Computed values

Task: estimate the HSE result for Co2RbSe2 (101) (space group I4/mmm, no. 139) (slab thickness = 11.0 Å) (remark: doubtful).
Answer: ionisation energy 4.0 eV

Task: estimate the DFT-LDA result for ScKSe2 (11-20) (space group P-3m1, no. 164) (slab thickness = 13.7 Å).
Answer: ionisation energy 4.5 eV